DFT results

* Sr3Li2Fe2O5Se2 (space group I4/mmm, tetragonal): PET-OMat-S (machine-learned potential) average volume per atom 15.9 Å3/atom